DFT results

hexagonal Ho2In(10-10) slab (#194), outermost layer HoIn, subsurface 2 Ho
functional: r²SCAN
workfunction: 3.57 eV

perovskite SrMoO3(210) slab (#221), outermost layer 0.5 O (out of MoO2), subsurface SrO
functional: r²SCAN
workfunction: 3.06 eV

monoclinic Hf2TiPd4As4(10-1) slab (#6), outermost layer a half layer of As, subsurface Pd
functional: r²SCAN
workfunction: 4.69 eV

tetragonal AgCuZnGeTe4(110) slab (#82), outermost layer a half layer of Te, subsurface AgCuTe2
functional: r2SCAN+rVV10
workfunction: 5.18 eV

pyrochlore Yb2Ru2O7(111) slab, outermost layer 3 O, subsurface YbRu3
functional: r²SCAN
workfunction: 3.85 eV

tetragonal FeNi2Rh(001) slab (#123), outermost layer 2 Ni, subsurface FeRh
functional: r²SCAN
workfunction: 4.48 eV

Ti2Ni2GaSb (I-42d), (112) surface, ending in Ti over Ti and 2 Ni
functional: r²SCAN
workfunction: 3.62 eV

hexagonal Zr5Al4(10-11) slab (#193), outermost layer Al, subsurface Zr and Al
functional: r²SCAN
workfunction: 3.90 eV

orthorhombic Zr3RuO(001) slab (#63), outermost layer a half layer of O, subsurface Zr
functional: r²SCAN
workfunction: 3.30 eV

cubic Laves phase LuAl2(111) slab (#227), outermost layer 3 Al, subsurface Lu
functional: r²SCAN
workfunction: 4.39 eV

orthorhombic Ga4BiAs3(010) slab (#38), outermost layer a half layer of As, subsurface Ga
functional: r2SCAN+rVV10
workfunction: 4.19 eV

hexagonal Hf5Si3N(11-22) slab (#193), outermost layer Si, subsurface 2 Hf
functional: r²SCAN
workfunction: 3.77 eV

tetragonal La2MgCu2(110) slab (#127), outermost layer a half layer of Mg, subsurface La
functional: r²SCAN
workfunction: 3.18 eV

rhombohedral YCo12B6(11-20) slab (#166), outermost layer 3 Co, subsurface 2 Co
functional: r²SCAN
workfunction: 4.51 eV

Y2HfIr3 (P4/mmm), (110) surface, ending in Y2HfIr3 over Y2HfIr3
functional: r²SCAN
workfunction: 3.75 eV

cubic Nb3Al2C(111) slab (#213), outermost layer 3 Al, subsurface 3 Nb
functional: r²SCAN
workfunction: 4.40 eV

rhombohedral ordered Hf0.25Zr0.75N(0001) slab (#166), outermost layer a half layer of Hf, subsurface N
functional: r²SCAN
workfunction: 4.19 eV

ScPt2Sn (Fm-3m), (100) surface, ending in half a plane of Pt over ScSn
functional: r²SCAN
workfunction: 4.51 eV

orthorhombic UPdGe(101) slab (#62), outermost layer PdGe, subsurface U2PdGe
functional: r²SCAN
workfunction: 3.95 eV

hexagonal TiP(10-10) slab (#194), outermost layer P (out of Ti2P), subsurface 2 Ti (out of Ti2P) and 2 P
functional: r²SCAN
workfunction: 4.42 eV

LiAlSi (F-43m), (311) surface, ending in half a plane of Si over Li
functional: r²SCAN
workfunction: 3.91 eV

trigonal Fe2Co3Ge(10-10) slab (#164), outermost layer a half layer of CoGe, subsurface FeCo
functional: r²SCAN
workfunction: 4.70 eV

orthorhombic MnS2(101) slab (#58), outermost layer S, subsurface Mn
functional: r²SCAN
workfunction: 5.56 eV

Pd2Te3 (P-3m1), (10-11) surface, ending in Te over Pd and Te
functional: r2SCAN+rVV10
workfunction: 5.05 eV

hexagonal BaSn5(10-10) slab (#191), outermost layer 2 Sn, subsurface 2 Sn
functional: r²SCAN
workfunction: 4.22 eV

orthorhombic ZrPdSb(001) slab (#62), outermost layer Pd, subsurface Sb
functional: r²SCAN
workfunction: 4.24 eV

hexagonal La3PdAg2In3(11-20) slab (#189), outermost layer 2 In, subsurface PdAg2
functional: r²SCAN
workfunction: 4.01 eV

GdCoSi3 (I4mm), (001) surface, ending in Co over 2 Si
functional: r²SCAN
workfunction: 4.34 eV

triclinic V9S8(001) slab (#1), outermost layer V2S2, subsurface 2 S
functional: r²SCAN
workfunction: 4.29 eV

SrMn7O12 (Im-3), (100) surface, ending in SrMn3O4 over 4 O
functional: r²SCAN
workfunction: 2.67 eV

rhombohedral CaSc3(BO3)4(10-11) slab (#155), outermost layer O, subsurface O and Sc
functional: r²SCAN
workfunction: 6.50 eV

In (I4/mmm), (001) surface, ending in In over In
functional: r²SCAN
workfunction: 3.97 eV
measured: In (I4/mmm): work function 4.09 eV (polycrystal, photoelectric effect)